Ag₃HfF₇ (space group R3m, no. 160)
functional: BEEF-vdW
remark: doubtful: it includes the strain energy of another functional's geometry
formation energy: -2.38 eV/atom

LaPt4In (space group Cmmm)
functional: DFT (PBEsol)
volume: 19.1 Å³/atom

MgVF₆ (space group C2/m, no. 12), ε_biax = -1% in the (100) plane
functional: hybrid DFT (HSE06)
largest spin moment on one atom: 0.822 μB
energy relative to the unstrained cell: 0.779 meV/atom
mean in-plane stress, positive in tension: -0.682 GPa

SmPd₃B (space group Pm3̄m, no. 221)
functional: DFT (PBEsol)
formation energy: -0.50 eV/atom

MgLaAgPb₂ (space group I4̄m2, no. 119)
functional: DFT (LDA)
density of states within about 0.2 eV of the Fermi level: 0.585 states/eV per atom

magnesium chloride (MgCl₂), two-dimensional structure, both in-plane lattice constants changed by +1%
functional: DFT (PBEsol)
electron effective mass: 0.39 m_e

C₁₈H₁₅ClF₃NO (space group P1, no. 1)
functional: SevenNet-l3i5+D3(BJ) (machine-learned potential)
bulk modulus: 11 GPa

CB4Cl6O (space group R3m), at 1 GPa
functional: rev-vdW-DF2
remark: doubtful
hole mass (harmonic mean over directions): 5.350 m_e

Zr4Rh4Sb3As (space group P-43m)
functional: hybrid DFT (HSE06)
theoretical band gap: 1.64 eV

La4Y4SnGe3N2 (space group Amm2)
functional: MACE-MPA-0 (machine-learned potential)
formation energy: -1.07 eV/atom

Ti2AlC MAX phase (space group P63/mmc)
functional: PBEsol+DMFT
largest lasting moment of a d shell in the paramagnet: 0.068 μB
largest instantaneous moment of a d shell: 1.553 μB
mass enhancement of the quasiparticles: 1.100

ZrRuCo₄ (space group F4̄3m, no. 216), ε_biax = -1% in the (001) plane
functional: DFT (r2SCAN)
magnetic moment: 1.23 μB/atom

Pd₄Ag₃Sn₂ (space group C2/m, no. 12)
functional: DFT (PBEsol)
formation energy: -0.34 eV/atom

wurtzite zinc telluride, -1% uniaxial deformation along [112̄0]
functional: GLLB-SC
hole mass (harmonic mean over directions): 0.281 m_e
experiment: unstrained ZnTe (zincblende, F-43m): hole mass 0.6 m_e

ordered In₀.₈Al₀.₁Ga₀.₁As (space group Cm, no. 8), +2% [010] uniaxial strain, lateral dimensions fixed
functional: DFT (r2SCAN)
mean distance to the nearest neighbour: 2.582 Å
shortest distance from As to its first shell of neighbours: 2.481 Å
longest distance from As to its first shell of neighbours: 2.674 Å

ordered Zr₀.₅Ti₀.₅O₂ (space group Pmmm, no. 47), +2.4% uniaxial deformation along [010]
functional: rigid-ion Morse (force field)
volume: 11.9 Å³/atom